Calculated properties

PBEsol run on Mn adatom on Os(0001) (remark: the same calculation in r2SCAN+rVV10 missed its lab check on barriers) finished: minimum activation energy for surface diffusion by hopping = 0.260 eV
RPBE run on Sn adatom on Cu(111) (remark: the same calculation in r2SCAN+rVV10 missed its lab check on barriers) finished: minimum activation energy for surface diffusion by hopping = 0.044 eV
PBEsol run on single Co adatom on Ta(110) with Ag in a quarter of its top layer (remark: not checked against measurements; functionals disagree on its spin; the added element's arrangement is assumed) finished: minimum activation energy for surface diffusion by hopping = 1.180 eV, energy barrier for the exchange mechanism with a surface atom = 0.810 eV
PBEsol run on one adsorbed Au atom on a (111)-oriented Pt substrate compressed by 1.5% along both in-plane directions (remark: not checked against measurements) finished: minimum activation energy for surface diffusion by hopping = 0.181 eV